DFT results

amorphous InGaZnO4 (cooled at 270 K/ps), O atom (bonded to 1 In, 1 Ga and 1 Zn at 1.80 to 2.25 Å), defect-free, quenched sample 4
functional: r²SCAN with semicore states
remark: such values missed their lab check; a learned potential made the glass; the sign means little, as η is near 1
quadrupole coupling C_Q of ¹⁷O: 4.28 MHz